DFT results

Crystal, Symmetry, System, Functional, Remark, Result, expt.
Pb₃BiNiNb₃O₁₃, No. 1, temperature: 300, "Boltzmann equation in PET-OMat, on a structure that the potential relaxed and DFT didn't", without scattering by spins, lattice thermal conductivity along the b axis at 300 K from the Boltzmann transport equation with a machine-learning potential 0.91 W/m·K; MLIP-based BTE lattice thermal conductivity along c at 300 K 0.88 W/m·K, -
IrBe₂, No. 139, -, r2SCAN, -, compression modulus 212 GPa, -
KAsP₂S₆, No. 1, -, r2SCAN, -, V/N 27.7 A^3/atom, -
Sc4FeRu4Rh, P4/m, (100) surface, r2SCAN, -, surface energy σ 2.17 J/m², -
CsNaMo₂O₄, No. 166, temperature: 300, "Boltzmann equation in PET-OMat, on a structure that the potential relaxed and DFT didn't", -, "off-diagonal fraction κ_OD/κ_L at 300 K (phonon Boltzmann transport, MLFF) 3.70 %; τ_4ph⁻¹/τ_tot⁻¹ for heat-carrying phonons at T = 300 K (machine-learned potential, Boltzmann equation) 10.1 %; MLIP-BTE mean free path Λ_50 at 50% thermal conductivity accumulation at 300 K 9.2 nm; 300 K lattice thermal conductivity (LTC) along a from the Peierls–Boltzmann equation using a machine-learned potential 8.23 W/m·K; lattice thermal conductivity along the b axis at 300 K from the Boltzmann transport equation with a machine-learning potential 8.23 W/m·K; MLIP-based BTE lattice thermal conductivity along c at 300 K 0.63 W/m·K", -
HfNb₂C₃, No. 164, spin-orbit: if heavy, "the bands' velocities (r²SCAN, with PBEsol's spin-orbit correction)", -, "plasma energy ħω_p calculated with r2SCAN, including any SOC shift 5.32 eV", -
Lu₃GeS₂, No. 71, (001) facet, r2SCAN, -, WF 2.36 eV, -
K₅InSe₄, No. 61, -, HSE06, -, calculated bandgap 2.83 eV, -
BeTiO₃, No. 167, -, r²SCAN+rVV10, -, magnetization M 0.00 μB/atom, -
MgAlRhO₄, No. 74, -, r2SCAN, -, V/N 10.1 A^3/atom, -
NaYSnS₄, No. 13, -, HSEsol, -, ΔH_f -1.35 eV per atom, -
V₅Ge₃, No. 193, spin-restricted, r2SCAN, -, ΔH_f -0.35 eV per atom, "V5Ge3 (tetragonal, I4/mcm): formation enthalpy -331.8 kJ/mol (298 K)"
CuO, No. 127, temperature: 300, r²SCAN+U, -, relative weight of four-phonon processes in the scattering of heat-conducting phonons at 300 K (r2SCAN+U Boltzmann transport) 5.9 %; r2SCAN+U BTE phonon MFP at 50% thermal conductivity accumulation at 300 K 60.6 nm, -
Li₂Zn₃Ge₃P₄S₄, No. 81, -, HSE06, -, calculated bandgap 2.47 eV, -
Cs₂NiGeO₄, No. 29, -, r²SCAN+U, -, V/N 18.0 A^3/atom, -
NaAlSi6O(CN2)4N6, P21, -, "PBE0, of the electrons alone, at long wavelengths", -, index of refraction (n) 1.726; optical anisotropy Δn 0.269, -